r2SCAN+rVV10 predicts that a two-dimensional structure of GaInSe2 (Cm) (layer number N = 1) has a cleavage energy of 0.33 J/m2.

PET-MAD-S 1.6 (machine-learned potential) predicts that the (010) surface of SnSiGe (Cm) (6.3 Å film, hydrogen-capped) has a surface energy relative to the bulk and H2 molecules of 0.385 J/m².

PET-OMat-S (machine-learned potential) gives Pb2TeSe (P4/mmm) an energy of mixing from PbSe and PbTe in the Fm-3m structure of 26.43 meV/atom.

AM05 predicts that Zn5SSe2Te2 (R3m) has a hole mass (harmonic mean over directions) of 0.258 m_e.

PET-OMat-S (machine-learned potential) gives NaCl-type magnesium selenide a highest zone-centre vibration of the computed cell of 210.0 cm⁻¹.

HSE03 gives the point defect v_{Al} (q = 0) in Al3GaMg2O8 (R-3m) (28 atoms per supercell) a calculated widest gap near the Fermi level of 3.750 eV, a calculated gap between filled and empty levels of 0.000 eV, a net spin moment of the cell of 3 μB and a largest spin moment on one atom of 0.469 μB.

SevenNet-l3i5 (machine-learned potential) gives the SnHfSr2O6 (100) surface (I4/m) (8.5 Å slab) a surface energy of 1.13 J/m2.

revPBE predicts that Ni8As6BiSb (Fmm2) (remark: doubtful: it includes the strain energy of another functional's geometry) has a formation energy of -0.20 eV/atom.

MACE-MPA-0 (machine-learned potential) predicts that Zn8S5Se3 (P3m1) has a shear modulus (Hill average) of 29.24 GPa, a Young's modulus (Hill average) of 76.08 GPa, an elastic constant C11 of 104.8 GPa, an elastic constant C12 of 49.24 GPa, an elastic constant C13 of 35.48 GPa and an elastic constant C33 of 123.7 GPa.

DFT (PBEsol) predicts that the Zn3CdS4 (010) surface (Amm2) (14.0 Å slab) has a work function of 4.90 eV.

PET-OMat-S (machine-learned potential) gives CdAgAsS3 (Cc) a volume of 23.6 Å³/atom.

DFT (PBE) gives VPbO3 (P4mm) a largest spin moment on one atom of 1.020 μB.

DFT (PBE) predicts that the theta-aluminum(III) oxide (110) surface (8.6 Å slab) has a mean distance to the nearest neighbour of 1.771 Å, a distance between the film's outermost nuclei of 7.900 Å and a shortest distance between two atoms of 1.730 Å.

DFT (PBE) predicts that the point defect v_{Zn} (q = 0) in ZnMgO2 (P3m1) (36-atom supercell, referenced to the pure elements) has a formation energy of 5.53 eV.

DFT (PBE) gives the (11-20) surface of PbCdSeTe (R3m) (8.7 Å film) an electron affinity of 3.45 eV.

DFT (r2SCAN) predicts that the (100) surface of CoPdSi2 (P21) (4.6 Å film) has a work function of 4.73 eV.

WC predicts that AlGa2BN2P2 (Pm) has a calculated band gap of 0.00 eV.

DFT (r2SCAN) gives the point defect Nb_{Hf} (q = 0) in Al2Nb3HfC2 (P3m1) (32 atoms per supercell) a density of states within about 0.4 eV of the Fermi level of 0.340 states/eV per atom.

DFT (r2SCAN) predicts that the point defect v_{Ti} (q = 0) (8-fold site) in Cu2Ru4Ta3Ti3 (P-3m1) (36 atoms per supercell) has a mean outward shift of the defect site's first shell of neighbours of 0.028 Å and a largest shift of a host atom of 0.096 Å.

DFT (PBE) gives a neutral Se-on-Hg antisite in CdHgSSe (P3m1) (36-atom cell) a mean outward shift of the defect site's first shell of neighbours of 0.080 Å and a largest shift of a host atom of 0.111 Å.

DFT (r2SCAN) gives the point defect As_{P} in o-zirconium ruthenium phosphide (12.5% As doping) a lattice constant a of 6.466 Å, a lattice constant b of 3.897 Å, a lattice constant c of 7.344 Å, a mean distance from the doped site to its 9 nearest neighbours of 2.668 Å and a change in volume per atom of 1.022 %.

HSE06@PBE predicts that the point defect v_{O} (q = 0) (site 1 of 4) in Sn3GeO8 (P2/m) (24 atoms per supercell) has a calculated widest gap near the Fermi level of 0.986 eV and a calculated gap between filled and empty levels of 0.986 eV.

DFT (PBE) predicts that Hg5STe4 (R3m) has a lattice constant a of 4.621 Å and a lattice constant c of 56.52 Å.

PET-MAD-S 1.6+D3(BJ) (machine-learned potential) predicts that the (10-10) surface of Zn3Si2GeN6 (P31m) (14.0 Å film) has a surface energy of 1.54 J/m2.

DFT (PBEsol) predicts that AgAl (R-3m) has a density of states within about 0.2 eV of the Fermi level of 0.320 states/eV per atom and a mean Fermi velocity of 10.06 10⁵ m/s.

DFT (PBE) predicts that the α-HgNa (001) surface (10.7 Å slab) has a mean distance to the nearest neighbour of 3.189 Å, a distance between the film's outermost nuclei of 8.659 Å and a shortest distance between two atoms of 3.141 Å.

vdW-DF-cx gives the low-temperature Ir2LaSi2 (100) surface (8.3 Å slab) (remark: doubtful: it includes the strain energy of another functional's geometry) a surface energy of 2.15 J/m2.

DFT (PBE) predicts that Mg2CdZnO4 (R3m) has a bulk modulus of 147 GPa.

DFT (PBE) predicts that the point defect Al_{i} (q = 0) in Al3Ag (P4/mmm) (32-atom supercell at -1% equibiaxial strain parallel to (001), Ag-rich growth conditions) has a formation energy of 2.66 eV.

PET-MAD-S 1.6 (machine-learned potential) gives W2ZrN3 (Cmc2_1) a volume of 10.8 Å³/atom.

DFT (PBEsol) gives the Ga2AsCl (100) surface (Pmn2_1) (7.9 Å slab) (remark: doubtful: the cells may differ in a second way, such as a distortion that only some of them made, so their differences needn't come from the stated change) a mean distance to the nearest neighbour of 2.406 Å and a shortest distance between two atoms of 2.335 Å.

PBEsol+D3(BJ) gives Zn3CdSe4 (P-43m) (remark: doubtful: it includes the strain energy of another functional's geometry) a formation energy of -0.52 eV/atom.